{"formula": "rhombohedral Nb4Mo", "sg": "R-3m", "xc": "PET-OMat-S (machine-learned potential)", "volume per atom [Å³ per atom]": 17.7}
{"formula": "cubic Co7Al", "sg": "Fm-3m", "xc": "WC", "remark": "doubtful: it includes the strain energy of another functional's geometry", "heat of formation [eV/atom]": -0.05}
{"formula": "monoclinic AgInSn", "sg": "C2/m", "case": "+1% uniaxial strain along [001]", "xc": "r²SCAN", "longest Ag–X distance (X = first-shell neighbor) [angstrom]": 2.938}
{"formula": "tetragonal FeMn4Ni4", "sg": "I4/mmm", "xc": "r²SCAN", "remark": "not the ground state; doubtful", "average DOS within approximately ±0.2 eV of the Fermi level [states/eV per atom]": 1.188}